Simulation summary

Within r²SCAN+D3(BJ), Cu-site Na (site 1 of 2) in kesterite Cu2ZnGeS4 (I-4, no. 82) (sublattice concentration 1/10) is found to have a substitution energy of -1.0 eV.
Y-site Zr (next to 12 Si) in Y2RhSi3 (yttrium rhodium silicide) (P6_3/mmc, no. 194) (sublattice concentration 1/8) was studied in PBEsol, where its substitution energy equals 0.4 eV.
Within LDA, Hg-site Zn in Cu2HgSiS4 (Pmn2_1, no. 31) (sublattice concentration 1/4) (remark: doubtful: it includes the strain energy of another functional's geometry) is found to have a substitution energy of -1.1 eV.
P-site Si (3-fold site) in CsCdInP2 (cesium cadmium indium phosphide) (C2/m, no. 12) (sublattice concentration 1/12) was studied in PBEsol+D3(BJ) (remark: doubtful: it includes the strain energy of another functional's geometry), where its substitution energy equals 1.7 eV.
O-site Se in La2Sc4Ge3O2 (I4/mmm, no. 139) (sublattice concentration 1/6) was studied in MACE-MPA-0 (machine-learned potential), where its substitution energy equals 4.7 eV.
Within LDA, Ti-site Ta in Ti-V compound TiV7 (R-3m, no. 166) (sublattice concentration 1/4) (remark: doubtful: it includes the strain energy of another functional's geometry) is found to have a substitution energy of 0.0 eV.
Within PET-OMat-S (machine-learned potential), La-site K (next to 1 Ca, 3 La and 12 Pt) in Ca-La-Pt compound CaLa3Pt8 (Cm, no. 8) (sublattice concentration 1/9) is found to have a substitution energy of 2.1 eV.
Mo-site W in ZrMo2O8 (zirconium molybdenum oxide) (C2/m, no. 12) (sublattice concentration 1/8) was studied in vdW-DF2 (remark: doubtful: it includes the strain energy of another functional's geometry), where its substitution energy equals -1.2 eV.
Within r2SCAN, Y-site Lu in Mg-Y compound Mg2Y (I4_1/amd, no. 141) (sublattice concentration 1/8) is found to have a substitution energy of 0.2 eV.
Within PBEsol, Se substituting for S (next to 1 Ge) in Ag2GeS3 (Cmc21) (1 in 24) is found to have a substitution energy of 0.2 eV.
Within PBEsol, Al-site Ga in Ti6Al2N (titanium aluminum nitride) (P-3m1, no. 164) (sublattice concentration 1/6) is found to have a substitution energy of -0.3 eV.
N-site O (next to 1 Ge and 3 Si) in ZrGe2Si3N8 (Imm2, no. 44) (sublattice concentration 1/16) was studied in LDA (remark: doubtful: it includes the strain energy of another functional's geometry), where its substitution energy equals -1.1 eV.
In-site Cd in antiperovskite La3InO (sublattice concentration 1/8) was studied in r²SCAN+SOC, where its substitution energy equals 0.8 eV.
P-site B (9-fold site) in Mn3Ru3ZnP4 (manganese ruthenium zinc phosphide) (P-6m2, no. 187) (sublattice concentration 1/12) was studied in PBEsol, where its substitution energy equals 0.9 eV.
Nb substituting for Si in TaSi2 (P3112) (1 in 18) was studied in r²SCAN+D3(BJ), where its substitution energy equals 2.1 eV.
Within PET-MAD-S 1.6 (machine-learned potential), N-site Br in Ge2N2O (Cmc2_1, no. 36) (sublattice concentration 1/16) is found to have a substitution energy of 4.2 eV.